Computed values

Crystal & Symmetry & System & Method & Remark & EA [eV] \\
\hline
orthorhombic YInO$_3$ (100) surface & - & 5.8 Å film & GGA-PBEsol & - & 3.8 \\
MgAl$_2$GeO$_6$ (010) surface & C2/c, No. 15 & 10.2 Å film & GGA-PBEsol & - & 3.9 \\
PdAgF$_4$ (001) surface & P2$_1$/c, No. 14 & 11.2 Å film & WC & - & 6.4 \\
RbCaCl$_3$ (100) surface & I4/mcm, No. 140 & 11.0 Å film & r²SCAN & - & 1.8 \\
ordered W$_{0.75}$Mo$_{0.25}$S$_2$ & Pm, No. 6 & sheet, 2 layers & r²SCAN+D3(BJ) & doubtful & 4.1 \\
BaAg$_2$GeS$_4$ (010) surface & I222, No. 23 & 10.3 Å film & rSCAN & - & 3.9 \\
Pd$_2$Se$_3$ & - & neutral antisite Pd on the Se sublattice (Pd$_{Se}$) (3-fold site) in a sheet, 20-atom cell & HISS & - & 4.6 \\
ordered PbS$_{0.25}$Se$_{0.25}$Te$_{0.5}$ (010) surface & C2/m, No. 12 & 11.0 Å film & HSE06 & - & 4.1 \\